DFT results

Q: What does ωB97M-V//ωB97X-D3(BJ) give for gaseous CH3CNH (remark: not checked against measurements)?
A: The EA_adiab is 0.48 eV.

Q: What does ωB97M-V//ωB97X-D3(BJ) give for gaseous Hf(NMe2)2 (name: bis(dimethylamido)hafnium) (remark: not checked against measurements; more diffuse functions might bind the anion more; the ion is at best metastable)?
A: The EA_adiab is -0.09 eV and the vertical detachment energy of the anion is 0.08 eV.

Task: estimate the ωB97M-V//ωB97X-D3(BJ) result for gaseous SiCl(OMe)3 (name: chlorotrimethoxysilane) (remark: not checked against measurements; the ion is at best metastable).
Answer: EA_adiab -0.79 eV and vertical detachment energy of the anion 1.94 eV

Q: What does ωB97M-V//ωB97X-D3(BJ) give for gaseous RhF2Cl (name: chlorodifluororhodium) (remark: not checked against measurements; a ground state's spin is unsure)?
A: The EA_adiab is 3.85 eV and the vertical detachment energy of the anion is 4.14 eV.

Task: estimate the ωB97M-V//ωB97X-D3(BJ) result for gaseous H9Si5 (SMILES [SiH]1[SiH2][SiH2][SiH2][SiH2]1) (remark: not checked against measurements).
Answer: EA_adiab 2.47 eV

Q: What does r2SCAN-D4//ωB97X-D3(BJ) give for gaseous Zn(NEt2)2 (name: bis(diethylamido)zinc) (remark: not checked against measurements; the ion is at best metastable)?
A: The EA_adiab is -0.13 eV and the vertical detachment energy of the anion is 1.08 eV.

Task: estimate the ωB97M-V//ωB97X-D3(BJ) result for gaseous InCl2(OMe2) (name: dichloro(dimethyl ether)indium) (remark: not checked against measurements).
Answer: EA_adiab 2.84 eV

Task: estimate the B2GP-PLYP-D3(BJ)//ωB97X-D3(BJ) result for gaseous SnMe3(OiPr) (name: isopropoxotrimethyltin) (remark: not checked against measurements; the ion is at best metastable).
Answer: EA_adiab -0.34 eV and vertical detachment energy of the anion 1.31 eV

Q: What does ωB97M-V//ωB97X-D3(BJ) give for gaseous HfF3(PH3) (name: trifluoro(phosphine)hafnium) (remark: not checked against measurements)?
A: The adiabatic electron affinity EA_ad (anion fragments into a weakly bound complex) is 1.03 eV.

Task: estimate the ωB97M-V//ωB97X-D3(BJ) result for gaseous CF3CH2CHF2 (name: 1,1,1,3,3-pentafluoropropane) (remark: not checked against measurements; the ion is at best metastable).
Answer: EA (adiabatic, to the rearranged anion) -0.42 eV and vertical detachment energy of the rearranged anion 2.04 eV

Q: What does B2GP-PLYP-D3(BJ)//ωB97X-D3(BJ) give for gaseous TiCp(NH2) (name: amido(cyclopentadienyl)titanium) (remark: not checked against measurements; a ground state's spin is unsure; more diffuse functions might bind the anion more; the ion is at best metastable)?
A: The EA_adiab is -0.11 eV and the vertical detachment energy of the anion is 0.01 eV.

Q: What does B2GP-PLYP-D3(BJ)//ωB97X-D3(BJ) give for gaseous PF3 (name: phosphorus trifluoride) (remark: not checked against measurements; the ion is at best metastable)?
A: The EA_adiab is -0.34 eV and the vertical detachment energy of the anion is 2.42 eV.

Q: What does r2SCAN-D4//ωB97X-D3(BJ) give for gaseous Si(CH2tBu)F3 (name: trifluoro(neopentyl)silane) (remark: this method's mean absolute error is over its lab check's limit; the ion is at best metastable; a dipole-bound anion wouldn't show in this basis)?
A: The EA_adiab is -0.67 eV.

Q: What does PBE0-D3(BJ)//ωB97X-D3(BJ) give for gaseous Cu(acac) (name: (acetylacetonato)copper) (remark: not checked against measurements)?
A: The EA_adiab is 0.41 eV and the vertical detachment energy of the anion is 0.87 eV.

Q: What does PBE0-D3(BJ)//ωB97X-D3(BJ) give for gaseous Ge2H6 (name: digermane) (remark: not checked against measurements; the ion is at best metastable)?
A: The EA_adiab is -0.16 eV and the vertical detachment energy of the anion is 1.16 eV.

Q: What does CCSD(T)//ωB97X-D3(BJ) give for gaseous CS (name: carbon monosulfide) (remark: not checked against measurements)?
A: The EA_adiab is 0.04 eV and the vertical detachment energy of the anion is 0.14 eV.

Q: What does ωB97M-V//ωB97X-D3(BJ) give for gaseous TiO(OH) (name: hydroxooxotitanium) (remark: not checked against measurements; a ground state's spin is unsure)?
A: The EA_adiab is 1.04 eV.

Task: estimate the ωB97M-V//ωB97X-D3(BJ) result for gaseous TeOCl2 (name: dichlorooxotellurium).
Answer: EA_adiab 2.76 eV

Task: estimate the B2GP-PLYP-D3(BJ)//ωB97X-D3(BJ) result for gaseous AlCl2(dmp) (name: dichloro(3-dimethylaminopropyl)aluminium) (remark: not checked against measurements; the ion is at best metastable; a dipole-bound anion wouldn't show in this basis).
Answer: EA_adiab -0.63 eV

Task: estimate the ωB97M-V//ωB97X-D3(BJ) result for gaseous ZrCpH (name: (cyclopentadienyl)hydridozirconium) (remark: not checked against measurements; a ground state's spin is unsure).
Answer: EA_adiab 0.45 eV and vertical detachment energy of the anion 0.44 eV

Task: estimate the r2SCAN-D4//ωB97X-D3(BJ) result for gaseous TaCl3(NEtMe) (name: trichloro(ethylmethylamido)tantalum) (remark: not checked against measurements; a ground state's spin is unsure).
Answer: EA_adiab 0.99 eV and vertical detachment energy of the anion 1.52 eV

Q: What does ωB97M-V//ωB97X-D3(BJ) give for gaseous SiF(OEt) (name: ethoxofluorosilicon) (remark: not checked against measurements; the ion is at best metastable)?
A: The EA_adiab is -0.11 eV and the vertical detachment energy of the anion is 0.23 eV.

Q: What does B2GP-PLYP-D3(BJ)//ωB97X-D3(BJ) give for gaseous Si2H6 (name: disilane) (remark: not checked against measurements; the ion is at best metastable)?
A: The EA_adiab is -0.66 eV and the vertical detachment energy of the anion is 0.57 eV.

Q: What does CCSD(T)//ωB97X-D3(BJ) give for gaseous SiCl(OH)3 (name: chlorotrihydroxysilane) (remark: not checked against measurements; the ion is at best metastable)?
A: The adiabatic electron affinity EA_ad (anion fragments into a weakly bound complex) is -0.28 eV and the vertical electron detachment energy of the weakly bound anionic fragment complex is 4.08 eV.